Computed values

Task: estimate the DFT-r2SCAN result for Sr2Mg3Zn4Al (P-4m2).
Answer: distance between the nearest magnesium and zinc atoms 2.69 Å, distance between the nearest zinc and aluminum atoms 2.69 Å and distance between the nearest strontium and zinc atoms 3.49 Å

Q: What does DFT-r2SCAN give for Cu12Mo3O16(SO4)5 (Pm)?
A: The conduction-band effective mass is 2.00 m_e.

Q: What does DFT-r2SCAN give for Cu3Zn2Si (P63/mmc, No. 194)?
A: The real part of the dielectric constant at a wavelength of 633 nm is -4.7 and the imaginary part of the relative permittivity at 633 nm is 37.

Task: estimate the DFT-r2SCAN result for HfZr2Sn2 (P4/mbm, No. 127).
Answer: absorptive part of the interband relative permittivity at 0.5 eV 45, absorptive part of the interband relative permittivity at 0.75 eV 35, absorptive part of the interband relative permittivity at 1 eV 25, absorptive part of the interband relative permittivity at 1.25 eV 24, absorptive part of the interband relative permittivity at 1.5 eV 18 and absorptive part of the interband relative permittivity at 2 eV 18